DFT results

In2GaSb3 in I-4m2, #119
functional: PBE
V/N: 34.3 Å³ per atom

Sn2CO6 in C2
functional: LDA
E_form: -1.43 eV/atom

CuMo3 in R-3m, #166
functional: LAK
remark: doubtful
average v_F: 5.099 10⁵ m/s

zincblende SiGe, at 4 GPa
functional: GW (G₀W₀@PBEsol)
calculated band gap: 0.91 eV
observed: Si0.5Ge0.5 (alloy, amorphous): optical gap = 1.43 eV (film, hydrogenated a-Si,Ge:H, about 50 at.% Ge, magnetron sputtered, Tauc plot)

Ni2GeSi in P21/m, #11, -1.6% biaxial strain in the (100) plane
functional: MACE-MPA-0 (machine-learned potential)
strain energy E_s: 3.414 meV atom⁻¹
mean in-plane normal stress in the tension-positive convention: -2.648 GPa

WMo in Cmmm, +2% biaxial strain in the (010) plane, other dimensions held
functional: PET-OMat-S (machine-learned potential)
remark: without LO-TO splitting
highest optical phonon frequency at Γ: 219 cm^-1

ScInN2 in C2/m, -2.25% biaxial strain in the (001) plane
functional: PET-MAD-S 1.6 (machine-learned potential)
remark: without LO-TO splitting
highest optical phonon frequency at Γ: 636 cm^-1

Mn2Co2N in P4/mmm, #123, +2% biaxial strain in the (110) plane
functional: PET-OMat-S (machine-learned potential)
strain energy E_s: 7.689 meV atom⁻¹
mean in-plane normal stress in the tension-positive convention: 5.536 GPa

HfMo2N3 in P-6m2, #187
functional: r2SCAN
V/N: 10.6 Å³ per atom

bismuth telluride, 2D sheet
functional: rSCAN
EA: 4.53 eV

MgS in P63mc
functional: PW91
orientationally averaged effective hole mass (harmonic average): 0.753 m₀

Ga3AlAs3Sb in Cm, #8, +1.8% shear strain between [010] and [100]
functional: PBEsol
strain energy E_s: 0.754 meV atom⁻¹
shear component of the stress tensor: 0.553 GPa